Simulation summary

Sc2YInAl2N6 (P1), neutral Sc vacancy (site 2 of 2), 36-atom cell, from the pure elements by r²SCAN+D3(BJ) (remark: doubtful: it includes the strain energy of another functional's geometry) => formation energy E_f 9.7 eV
K3Cl2Br (P-6m2), neutral K vacancy (next to 6 Cl), 24-atom cell, from the pure elements by PBE+D3(BJ) (remark: doubtful: it includes the strain energy of another functional's geometry) => formation energy E_f 5.1 eV
delta′-NbN, neutral N vacancy (V_N), 36-site supercell, μ_N at the N-rich limit by SCAN (remark: doubtful: it includes the strain energy of another functional's geometry) => formation energy E_f 2.9 eV
Sr₂In₂GaPb (#156), neutral Ga self-interstitial (Gaᵢ), 24-site supercell, all Δμ = 0 relative to the elemental phases by PBE+D3 (remark: doubtful: it includes the strain energy of another functional's geometry) => formation energy E_f 0.0 eV
Nb3AlC2 (P63/mmc), neutral Al vacancy, 48-atom cell, from the pure elements by optB88-vdW (remark: doubtful: it includes the strain energy of another functional's geometry) => formation energy E_f 3.0 eV
Si₄Ge₃C (#215), neutral C vacancy (V_C), 64-site supercell, all Δμ = 0 relative to the elemental phases by PET-OMat-S (machine-learned potential) => formation energy E_f 1.5 eV
PtSeTe (#156), neutral Te-on-Se antisite (Te_Se), 27-site supercell, all Δμ = 0 relative to the elemental phases by PBE+D3(BJ) => formation energy E_f 0.1 eV
ordered AlP₀.₇₅As₀.₂₅ (#38), neutral Al vacancy (V_Al) (next to 4 P), referenced to the elemental phases, 32 atoms per supercell, biaxial ε∥ = -1.2% in (001) by LDA => formation energy E_f 5.1 eV
ordered InTe₀.₅Se₀.₅ (#31), neutral Se-on-Te antisite (Se_Te) (site 1 of 2), 32-site supercell, all Δμ = 0 relative to the elemental phases by r²SCAN+rVV10 (remark: doubtful: it includes the strain energy of another functional's geometry) => formation energy E_f -0.4 eV
ordered In₀.₅Al₀.₅N (#156), neutral interstitial Cu atom (Cuᵢ), 36-site supercell, all Δμ = 0 relative to the elemental phases by PBEsol => formation energy E_f 3.6 eV
WMo7N8 (Cm), neutral O interstitial, 32-atom cell, from the pure elements by PBEsol => formation energy E_f 1.6 eV
ordered HfS₁.₈Se₀.₂ (#156), neutral S vacancy (V_S) (site 8 of 9), 45-site supercell, all Δμ = 0 relative to the elemental phases by PBE+D3(BJ) => formation energy E_f 4.1 eV